Simulation summary

Within DFT (PBEsol), an interstitial O defect in a metal/orthorhombic Hf0.5Zr0.5O2/metal sandwich with W(001) as both electrodes (in the electrode, 2.9 Å from interface 1, 7.5×10¹³ cm⁻²) (remark: one site in one model) is found to have a Bader partial charge of O of -1.28 e.
Within harmonic transition-state theory on rev-vdW-DF2, the surface reaction NH2(ads) + O(ads) → NH(ads) + OH(ads) on W(110) (remark: this method missed its lab check on barriers) is found to have a log₁₀(k1/s⁻¹), forward step, per site with θ = 1 for each adsorbed reactant, T = 200 °C of 2.6, a log₁₀(k1/s⁻¹), forward step, per site with θ = 1 for each adsorbed reactant, T = 300 °C of 4.4, a log₁₀(k1/s⁻¹), forward step, per site with θ = 1 for each adsorbed reactant, T = 400 °C of 5.7 and a log10 kb (s⁻¹ per site, unit coverages) at 300 °C of 6.6.
Within r²SCAN + Boltzmann transport with electron-phonon scattering, L12 ZrPt3 [Pm-3m] (remark: this method missed its lab check on Hall coefficients for a constant mean free path) is found to have an ordinary RH at 295 K (low-field limit, negative if electron-like) of 36.0 ×10⁻¹⁰ m³/C and a μ_Hall (T = 295 K, e-ph scattering only) of 330 cm2/V·s.
HfCl4 adsorbed on a full inhibitor layer of butanoic acid (bound by nPrCOOH + OH* → C4H7O2* + H2O; 3.4 per nm²), less one molecule per cell, on amorphous SiO2 film surface with an areal OH density of 4.1/nm² (1.45 nm² of surface per supercell) was studied in transition-state theory on r²SCAN+rVV10 (remark: not checked against measurements; one patch of a glass that a learned potential made; the slab has a lower form; with estimated vibrations), where its Arrhenius activation energy of molecular desorption at 250 °C equals 1.89 eV, its log10(A_des / s⁻¹) for molecular desorption at 250 °C equals 18.0, its lg(k_des/s⁻¹), molecular desorption, T = 150 °C equals -4.5, its lg(k_des/s⁻¹), molecular desorption, T = 250 °C equals -0.2 and its lg(k_des/s⁻¹), molecular desorption, T = 350 °C equals 2.7.
The H-H pair (H_i–H_i) in θ-Al2O3 [#12] (charge 0, Cs symmetry, local vibrational mode: the highest of 5, mainly a stretch of H-H) was studied in r2SCAN meta-GGA, where its mode kinetic energy fraction on one of the two defect H atoms equals 0.50 and its E_kin(atom)/E_kin(mode) for the other of the two H atoms in the defect equals 0.50.
Within transition-state theory on optB88-vdW//r²SCAN+rVV10, bis(tert-butylimido)bis(dimethylamido)molybdenum adsorbed on a full inhibitor layer of 3-hexyne (bound by hexyne → C6H9* + ½ H2; 3.3 per nm²), less one molecule per cell, on clean molybdenum (110) surface (1.54 nm² of surface per supercell) (remark: not checked against measurements; with estimated vibrations) is found to have an Arrhenius activation energy of molecular desorption at 250 °C of 1.05 eV, a lg(k_des/s⁻¹), molecular desorption, T = 150 °C of 7.1, a lg(k_des/s⁻¹), molecular desorption, T = 250 °C of 9.6 and a lg(k_des/s⁻¹), molecular desorption, T = 350 °C of 11.2.
Within PBEsol (partly with r²SCAN force constants) + T-matrix and Boltzmann transport, N on As's site in zinc-blende GaAs [F-43m] (neutral) (remark: the same calculation in r2SCAN missed its lab check) is found to have a critical defect concentration for a 10% drop in κL at 300 K of 3e+19 cm⁻³ and a critical defect concentration for a 50% drop in κL at 300 K of 5.4e+20 cm⁻³.
Within r²SCAN+rVV10, Y-doped wurtzite Al0.67Sc0.33N with Y on 8.33% of cation sites ((0001) film, equibiaxial strain +2%, one SQS realization (Al28Sc16Y4N48), single polarization domain) (remark: this method missed its lab check) is found to have an out-of-plane d33,f of a substrate-clamped film of 21.48 pm/V.
Within LAK on r²SCAN geometries, an O atom (bonded to 2 In and 1 Ga; to 3 In and 1 Ga without the defect; 3.14 Å from the defect) at an O vacancy holding one H (charge -1; as H on metal; the missing O was bonded to 1 In, 2 Ga and 1 Zn; nearest metals Zn at 1.6 Å, In at 2.0 Å, Ga at 2.3 Å, In at 3.2 Å and Ga at 3.4 Å) in a-InGaZnO4 at a low density of 5.24 g/cm³ (remark: such values missed their lab check; a learned potential made the glass; it may ionize in a larger cell; metals trap two of the electrons, and in HSE06 such forms are almost never as stable as charge +1) is found to have a ¹⁷O quadrupole coupling constant (C_Q) of 4.21 MHz.
Within r²SCAN+rVV10, the reaction Ca-O + H2O → Ca-OH + H-O of one molecule with one Ca-O bond in glassy CaMgSi2O6 (at one 2.45 Å bond picked for a low transition state and for a low product, with the attacked Ca bonded to 5 O, and the leaving O to 1 Si, 1 Mg and 1 Ca at angles of 98° and 137° to the bond) (remark: a learned potential made the glass; other bonds change too; rough, as the saddle's unstable mode wasn't resolved) is found to have a zero-point correction to ETS, with the free gas and the empty glass as reference of 0.07 eV.
A C atom (bonded to 3 H and C; one of 2 alike) of intact adsorbed iPrOH on adsorbate-free Co(0001) (coverage = 1.19/nm2) was studied in r²SCAN on r²SCAN+rVV10 geometries (remark: the hole is probably overscreened in this small cell), where its Bader charge on core-ionised C, counting the hole's positive charge equals -1.12 e and its core-hole-induced increase in the adsorbate's Bader electron count (overestimates CT) equals 0.31.
An O atom (neighbours In at 2.03 Å (which has 5 O), In at 2.19 Å (6 O), In at 2.21 Å (6 O), In at 2.22 Å (5 O); 2.58 Å from the defect) at an O vacancy (charge +2; the missing O was bonded to 4 In; nearest metals In at 1.9 Å, In at 2.3 Å, In at 2.6 Å, In at 2.8 Å and In at 3.0 Å) in non-crystalline In2O3 was studied in HSE06 on r²SCAN geometries (remark: such values missed their lab check; a learned potential made the glass), where its ¹⁷O quadrupole coupling constant (C_Q) equals 2.33 MHz and its asymmetry parameter η of the electric field gradient tensor equals 0.53.
the Si-O hydrolysis step in acidic wet etching of SiO2 (modeled by the Si(OH)3-OSi(OH)3 cluster) with aqueous H3O⁺ (4 extra explicit H2O, [etchant] = 1 M, associative pathway) was studied in B3LYP-D4/C-PCM (remark: this method missed its lab check; probably too high, as the hydronium must stay beside the bond), where its G(top) − G(bottom) at 25 °C for the two points that set the ωB97M-V barrier equals 81.8 kJ/mol.
An O atom (bonded to 2 Si at 1.58 to 1.80 Å with an angle of 132°; 0.0 Å from the defect's centre; 5.8 Å into the amorphous SiO2 from the interface) at an O dangling bond (backed by one Si) (charge -1; 5.8 Å into the amorphous SiO2 from the interface) in a stack of SiO2 on Si(110) was studied in HSE06 hybrid DFT (remark: one small model of the interface; atoms move off their sites), where its ground-state O partial charge from intrinsic atomic orbitals equals -0.94 e.
Within PBE0-D3(BJ)//ωB97X-D3(BJ), the gas-phase dissociation ZrCl2(OMe)2 → ZrCl(OMe)2 + Cl (remark: not checked against measurements) is found to have a bond dissociation energy (BDE) at 0 K of 5.05 eV.
Within a collision-limit estimate on PBE0-D3(BJ), the gas-phase reaction Ag(hfac)(OH2) → Ag(hfac) + H2O (hfac: hexafluoroacetylacetonato) (remark: not checked against measurements) is found to have a maximum possible log10 k∞ at 200 °C, k∞ in s⁻¹ of 10.1, a maximum possible log10 k∞ at 300 °C, k∞ in s⁻¹ of 11.2 and a maximum possible log10 k∞ at 400 °C, k∞ in s⁻¹ of 12.0.
Within rev-vdW-DF2 on r²SCAN+rVV10 geometries, Ni adatom on freestanding h-BN (monolayer) with a four-atom pore, made by removing one N and its three neighbours, with each of the 6 rim atoms capped by a single H (remark: the same calculation in r2SCAN+rVV10 missed its lab check; a lower state that displaces an atom of the sheet isn't counted) is found to have an E_sheet + E_free atom − E_sheet+atom at the most stable site of 0.78 eV and an energy relative to an adatom on the pristine sheet at its deepest site of 0.33 eV.
The H-vacancy pair (H_i–v_Ge) in rutile GeO2 [#136] (charge -2, spin 1/2, about Cs symmetry, nucleus: O with 2 Ge at 1.91 to 1.92 Å, with the most spin) was studied in DD-PBE0 on HSE06 geometries, where its Fermi contact hyperfine coupling a_iso of ¹⁷O equals -51.4 MHz, its ¹⁷O dipolar hyperfine coupling T (A∥ = a_iso + 2T) equals -133 MHz, its oxygen-17 quadrupole coupling constant (QCC) equals -13.4 MHz and its net spin within the atom's Voronoi cell equals 0.893 electrons.
the CH3C adlayer on the Si-terminated NbSi2(10-12) surface (slab area 1.53 × 10⁻¹⁴ cm² per cell) was studied in r²SCAN+rVV10//rev-vdW-DF2 (remark: not checked against measurements; the surface itself rearranges), where its E_form per adsorbate (mean, 6.5 nm⁻², reference states CH4(g), H2(g)) equals 2.01 eV, its E_form per adsorbate (mean, 7.8 nm⁻², reference states CH4(g), H2(g)) equals 2.12 eV, its E_form per adsorbate (mean, 9.8 nm⁻², reference states CH4(g), H2(g)) equals 2.39 eV and its E_form per adsorbate (mean, 10.4 nm⁻², reference states CH4(g), H2(g)) equals 2.56 eV.
the reaction SiH4* + Cl* → SiH3* + HCl* on Si-terminated C54-TiSi2(111) was studied in harmonic transition-state theory on rev-vdW-DF2 (remark: this method missed its lab check on barriers; a pose with a barely broken bond is lower), where its log₁₀(k1/s⁻¹), forward step, per site with θ = 1 for each adsorbed reactant, T = 200 °C equals 2.1, its log₁₀(k1/s⁻¹), forward step, per site with θ = 1 for each adsorbed reactant, T = 300 °C equals 3.6 and its log₁₀(k1/s⁻¹), forward step, per site with θ = 1 for each adsorbed reactant, T = 400 °C equals 4.6.
Within ωB97M-V//ωB97X-D3(BJ), the gas-phase dissociative ionization e⁻ + HfPh(OMe)3 → HfPh(OMe)2 + OCH3⁺ (rearranged) + 2 e⁻ (remark: not checked against measurements) is found to have a thermodynamic threshold (T = 0 K) of 12.52 eV.
Within r2SCAN meta-GGA, monoclinic (P21/c) HfO2 with Ce on 6.25% of the cation sites, with the dopants filling adjacent cation planes in turn, normal to the polar phase's b axis (stress-free, Hf30Ce2O64 cell) is found to have an average clamped static dielectric constant of 18.6, a smallest principal component of the clamped static dielectric tensor of 15.5, an intermediate principal low-frequency dielectric constant at constant strain, ionic plus electronic of 19.2 and a largest principal static dielectric constant at fixed strain of 21.1.
Within DD-PBE0 on HSE06 geometries, Au substituting for Si (Au_Si) in β-Si3N4 (charge 0, spin 1/2, about C1 symmetry, nucleus: Si with 4 N at 1.69 to 1.74 Å, 1.69 Å from the atom with the most spin, the higher in isotropic coupling's size of 2 such) (remark: the ground state is unsure) is found to have a net spin within the atom's Voronoi cell of 0.006 electrons.
the breaking of the Ge-O bond in a cluster model of GeO2, GeCl(OH)2-OGeH3, on reaction with OH⁻ in the aqueous phase (3 extra explicit H2O, [etchant] = 1 M, associative pathway) was studied in ωB97M-V/C-PCM//B3LYP-D4 (remark: this method missed its lab check), where its ΔGPC relative to isolated reactants (T = 25 °C) equals -57.3 kJ/mol.
Cl-substituted TaSi2(10-12) (Si-terminated, one Si → Cl, site depth 1.9 Å) (Cl moves off-site on relaxation) was studied in r²SCAN+rVV10 on rescaled rev-vdW-DF2 geometries (remark: the same calculation in rev-vdW-DF2 missed its lab check on pure metals; a host atom moved far off its site; metastable, as a structure with a displaced host atom lies lower), where its incorporation energy of Cl in place of Si (Cl supplied by gaseous HCl minus ½ H2, displaced atom going to crystalline Si) equals 1.89 eV and its segregation energy relative to the equivalent site 4.2 Å below the surface (negative if this site is favored) equals -1.59 eV.
The reaction O-[C3H9Si]* + HfCl4 → O-HfCl3* + [C3H9Si]Cl at a full inhibitor layer of (dimethylamino)trimethylsilane (bound by SiMe3(NMe2) + H* → SiC3H9* + C2H7N; 2.5 per nm²), less one molecule per cell, on a-Si2N2O surface with 1.7 NH2 nm⁻², 3.4 OH nm⁻² and 3.4 NH nm⁻² (cell footprint 1.18 nm², gas pressure set to 10 Pa) was studied in transition-state theory on optB88-vdW//r²SCAN+rVV10 (remark: not checked against measurements; its edge-sharing tetrahedra may be unusually reactive; one patch of a glass that a learned potential made; the slab has a lower form; with estimated vibrations), where its log10 of the forward rate constant from the adsorbed state (s⁻¹) at 250 °C equals -3.0.
TaN [#187] (WC-type crystal, [2-1-10] compressive loading, cell otherwise free to relax) was studied in DFT (PBEsol), where its σ_true (compression positive) at compressive strain ε = 0.8% equals 4.76 GPa, its σ_true (compression positive) at compressive strain ε = 2% equals 12.6 GPa, its σ_true (compression positive) at compressive strain ε = 4% equals 27.6 GPa, its σ_true (compression positive) at compressive strain ε = 6% equals 44.6 GPa, its σ_true (compression positive) at compressive strain ε = 8% equals 63.8 GPa and its σ_true (compression positive) at compressive strain ε = 10% equals 85.5 GPa.
A Hf atom (bonded to 7 O at 1.96 to 2.67 Å; 6.9 Å into the amorphous HfO2 from the interface) in a stack of HfO2/Si(001) was studied in HSE06 hybrid DFT (remark: one small model of the interface), where its ground-state Hf partial charge from intrinsic atomic orbitals equals 1.51 e.
Within B3LYP-D4/C-PCM with no outer waters, the hydrated C5H8NO2⁻ ion in solution (singlet; ligand, in any protonation state: L-prolinate) is found to have a highest harmonic vibrational frequency of 3527 cm-1.
Within r2SCAN meta-GGA, an O atom (bonded to 1 In and 2 Ga; to 1 In, 2 Ga and 1 Zn without the defect; 3.49 Å from the defect) at an O vacancy (charge +2; the missing O was bonded to 1 Ga and 3 Zn; nearest metals Ga at 2.1 Å, Zn at 2.4 Å, Zn at 2.4 Å, Zn at 2.6 Å and Zn at 2.9 Å) in non-crystalline In–Ga–Zn oxide with [In]:[Ga]:[Zn] = 1:3:6 (remark: not checked against measurements; a learned potential made the glass; includes a lasting rearrangement of the glass; without the cell's charged background, about 0.2 eV higher per unit of positive charge; with the core hole its sign may differ) is found to have an O 1s binding energy shift without final-state effects, relative to the O average in the defect-free film of -0.64 eV and a ΔEB(O 1s, initial state) with respect to the same site in the defect-free cell of -0.57 eV.
Within LAK on r²SCAN geometries, GaN (P63mc) with Se on 1.39% of the N sites (6.1×10²⁰ cm⁻³) (periodic array of neutral dopants, at the undoped r2SCAN lattice, no spin-orbit coupling) (remark: not checked against measurements) is found to have a Fermi energy referenced to the CBM (RBA, dopant-free host, same electron density) of 0.929 eV and a DOS(EF) of the pristine host under equivalent rigid-band electron doping of 1.3e+21 per eV per cm³.
N2H4/Ir(111) (methylcyclopentadienyl precoverage 1.2 nm⁻²) (slab area 1.61 × 10⁻¹⁴ cm² per cell) was studied in rev-vdW-DF2 (remark: this method missed its lab check on clean surfaces; the clean surface's cell may differ in width), where its coverage-induced change in adsorption energy from the clean surface (positive if weaker) equals 0.30 eV.